Compound & Method & Result \\
\hline
formation of H3Si–Al(OH)–SiH3 from Al(OH) and H3Si–SiH3 by insertion & ωB97M-V (PySCF, def2-TZVPD) & insertion barrier height 151.21 kJ mol⁻¹; ΔE_rxn -49.06 kJ mol⁻¹; singlet–triplet splitting of the attacking species 329.61 kJ mol⁻¹ \\
O hopping along Si⁴⁺-CH2(for O)-Si⁴⁺ in amorphous SiO2 with an oxygen vacancy (across 37: Si-O-Si 147°) & PET-MAD (a learned potential) & reaction energy of the hop -0.172 eV; migration energy 2.39 eV \\
O hopping along NH(for O)-Ge(for Si⁴⁺)-CH2(for O) in amorphous SiO2, model B (around 1: Si-O-Si 117° and 130°) at -2.1% strain & PET-MAD (a learned potential) & reaction energy of the hop -1.51 eV; migration energy 2.47 eV \\
P hopping along Si⁰-Ge(for Si³⁺)-O at a Si(110)/SiO2 interface, model C (entry 40: Si-Si 2.34 Å, Si-O-Si 140°) & HSE06 (VASP, on a learned potential's structure) & formation energy referenced to the atom in crystalline Si 2.71 eV; reaction energy of the hop 0.0325 eV \\
In for Ge in plane 2 (site 4, with 1 Ni and 4 Ge as neighbours) at a contact of amorphous Ni0.50Ge0.50 on Ge, sample 2 & r2SCAN (VASP, relaxed, spin orbit: False) & energy change on segregation from the bulk -0.724 eV; Φ_Bn shift 0.267 eV; volume expansion caused by the dopant 6.41 Å³ \\
Ga for Si in plane 2 (site 2, with 1 Ti and 4 Si as neighbours) at a contact of amorphous Ti0.50Si0.50 on Si, sample 7 & PET-MAD (a learned potential, unrelaxed) & energy change on segregation from the bulk -0.187 eV \\
H migration in the +1 charge state along the Si⁰-Si²⁺-O path at the Si(001)/SiO2 interface (model B, entry 20, Si-Si bond length 2.36 Å, Si-O-Si bond angle 142°) & PET-MAD (a learned potential) & E_f (relative to the atom in c-Si and the same-charge host) -0.412 eV; reaction energy of the hop 0.322 eV; migration energy 1.65 eV \\
Si0.5Ge0.5 contacted by amorphous Ti0.50(Si,Ge)0.50 (sample 2) with P in place of Ge at site 1 of plane 2 (neighboring atoms: 2 Ge, 2 Si) & a tunnelling model on HSE06 with spin–orbit coupling & log10(contact resistivity in ohm-cm²) -9.12 \\
Sb for Ge in plane 4 (site 3, with 1 Ge and 3 Si as neighbours) at a contact of amorphous Ti0.50(Si,Ge)0.50 on Si0.5Ge0.5, sample 2 & r2SCAN meta-GGA & volume expansion caused by the dopant 8.63 Å³; post-dopant-removal residual energy 0.00065 eV; unrecovered volume change after removing the dopant (magnitude) 0.10 Å³ \\
second structural variant of the Σ9(114) W boundary with F segregated to the spacious substitutional site & PET-MAD (a learned potential) & segregation energy normalised per defect -2.02 eV; excess free volume 0.739 Å \\
S substituting for Si in atomic layer 1 of the interface between amorphous Ti0.33Si0.67 and Si (site 1, coordinated by 2 Ti and 3 Si, sample 1) & r2SCAN (our DFT code, unrelaxed) & energy change on segregation from the bulk -1.08 eV; Φ_Bn shift -0.254 eV \\
P moving from Si³⁺ to Si⁴⁺ across the 152° Si-O-Si linkage (no. 22) in model D of a thick SiO2-on-Si(001) interface with +4.0% applied strain & PET-MAD (a learned potential) & formation energy referenced to the atom in crystalline Si 2.36 eV; reaction energy of the hop 0.0515 eV \\